First-principles data

r²SCAN predicts that a W-for-La substitution in C-type lanthanum(III) oxide (at the 24d position, 6 × O at ⟨d⟩ = 2.45 Å) (remark: this charge state isn't settled; may be far off, from a poor partition) has a Bader charge on W for defect charge state q = -2 of 1.35 e.

r²SCAN gives a W-for-Zn substitution in S3SeZn4 [P-43m] (alloy with an ordered atomic arrangement) a Bader charge on W for defect charge state q = +2 of 1.57 e and a Bader charge on W for defect charge state q = 0 of 1.11 e.